scalar-relativistic r2SCAN run on Li–Cl pair (neutral atoms, isolated), lowest electronic state found, classical scattering by the repulsive part of the potential, by centre-of-mass energy (remark: not checked against measurements) finished: MTCS at 100 eV = 1.49 Å², MTCS at 300 eV = 0.693 Å², MTCS at 1000 eV = 0.260 Å², MTCS at 3000 eV = 0.0815 Å²
scalar-relativistic r2SCAN run on Ta–Bi pair (neutral atoms, isolated), lowest electronic state found, classical scattering by the repulsive part of the potential, by centre-of-mass energy (remark: not checked against measurements) finished: MTCS at 100 eV = 6.08 Å², MTCS at 300 eV = 3.96 Å², MTCS at 1000 eV = 2.31 Å², MTCS at 3000 eV = 1.34 Å²
scalar-relativistic MP2 run on S–Zn pair (neutral atoms, isolated), lowest electronic state found, classical scattering by the repulsive part of the potential, by centre-of-mass energy (remark: not checked against measurements) finished: MTCS at 100 eV = 3.04 Å², MTCS at 300 eV = 1.81 Å², MTCS at 1000 eV = 0.959 Å², MTCS at 3000 eV = 0.453 Å²
scalar-relativistic r2SCAN run on an isolated pair of neutral Nb and La atoms, lowest electronic state found, classical scattering by the repulsive part of the potential, by centre-of-mass energy (remark: not checked against measurements) finished: MTCS at 100 eV = 5.35 Å², MTCS at 300 eV = 3.48 Å², MTCS at 1000 eV = 1.93 Å², MTCS at 3000 eV = 1.05 Å²
scalar-relativistic CCSD(T) run on Na–Co pair (neutral atoms, isolated), lowest electronic state found, classical scattering by the repulsive part of the potential, by centre-of-mass energy (remark: not checked against measurements) finished: MTCS at 100 eV = 2.69 Å², MTCS at 300 eV = 1.53 Å², MTCS at 1000 eV = 0.714 Å²
scalar-relativistic PBE0 run on Kr–Sn pair (neutral atoms, isolated), lowest electronic state found, classical scattering by the repulsive part of the potential, by centre-of-mass energy (remark: not checked against measurements) finished: MTCS at 100 eV = 5.23 Å², MTCS at 300 eV = 3.21 Å², MTCS at 1000 eV = 1.79 Å², MTCS at 3000 eV = 0.931 Å²
scalar-relativistic r2SCAN run on Li–As pair (neutral atoms, isolated), lowest electronic state found, classical scattering by the repulsive part of the potential, by centre-of-mass energy (remark: not checked against measurements) finished: MTCS at 100 eV = 1.69 Å², MTCS at 300 eV = 0.872 Å², MTCS at 1000 eV = 0.345 Å², MTCS at 3000 eV = 0.130 Å²
scalar-relativistic ωB97M-V run on Be–Ir pair (neutral atoms, isolated), lowest electronic state found, classical scattering by the repulsive part of the potential, by centre-of-mass energy (remark: not checked against measurements) finished: MTCS at 100 eV = 2.35 Å², MTCS at 300 eV = 1.34 Å², MTCS at 1000 eV = 0.636 Å², MTCS at 3000 eV = 0.282 Å²